First-principles data

transition-state theory on r2SCAN+rVV10 run on bare W(110), HfCl4 adsorbed on a full inhibitor layer of benzoic acid (bound by PhCOOH → C7H5O2* + ½ H2; 2.0 per nm²), 1.48 nm² cell, gas at 10 Pa (remark: not checked against measurements; the inhibitors move aside, over an unknown barrier; with estimated vibrations) finished: common logarithm of the fraction of sites occupied by the intact molecule at equilibrium at 250 °C, disregarding reactions = -6.8
transition-state theory on rev-vdW-DF2//r2SCAN+rVV10 run on clean TiN(100) surface, (1,3-cyclohexadiene)(p-cymene)ruthenium adsorbed on a full inhibitor layer of acetic acid (bound by AcOH → C2H3O2* + ½ H2; 5.6 per nm²), less one molecule per cell,, lateral cell area 1.78 nm², under 10 Pa of gas (remark: not checked against measurements; with estimated vibrations) finished: common logarithm of the fraction of sites occupied by the intact molecule at equilibrium at 250 °C, disregarding reactions = -7.5
transition-state theory on optB88-vdW//r2SCAN+rVV10 run on bare Cu(111) surface, RuO4 adsorbed on a full inhibitor layer of isopropanol (bound by iPrOH → C3H7O* + ½ H2; 3.4 per nm²), lateral cell area 1.48 nm², under 10 Pa of gas (remark: not checked against measurements; the inhibitors move aside, over an unknown barrier; with estimated vibrations) finished: common logarithm of the fraction of sites occupied by the intact molecule at equilibrium at 250 °C, disregarding reactions = 0.0
transition-state theory on optB88-vdW//r2SCAN+rVV10 run on methylated amorphous SiO2 (a model of SiOCH), with 2.8 Si-CH3 and 1.4 OH per nm², carrying the product of O-H* + MoCp2H2 → O-MoH2(C5H5)* + CpH, H2 adsorbed, 1.45 nm² cell, gas at 10 Pa (remark: not checked against measurements; one patch of a glass that a learned potential made; the slab may have a lower form) finished: common logarithm of the fraction of sites occupied by the intact molecule at equilibrium at 250 °C, disregarding reactions = -9.1